Computed values

[one-shot HSE06 on r²SCAN+rVV10 orbitals and geometries] free-standing (101) slab of tetragonal (P42/nmc) ZrO2 with 6 cation layers, indexed on a 3.6 × 3.6 × 5.2 Å cell, with 2 H2O taken up on each face, doped with 2 La for Zr and 1 O vacancy per 45 Å² cell, dopants in the second cation layer (remark: not checked against measurements; includes a lasting rearrangement of the host): solution energy (taking up hexagonal La2O3 and giving off monoclinic ZrO2) = -0.241 eV per La
[LDA on r²SCAN+rVV10 geometries] a free-standing (-111) film of 6 cation layers cut from monoclinic (P21/c) Hf0.5Zr0.5O2, Hf and Zr in alternate planes, 2×1 cell, bare, doped with 2 La for Hf and 1 O vacancy per 88 Å² cell, dopants in the middle layers (remark: not checked against measurements): solution energy (taking up hexagonal La2O3 and giving off monoclinic HfO2) = 0.920 eV per La, magnitude of the change on doping in the vacuum-level step = 0.31 eV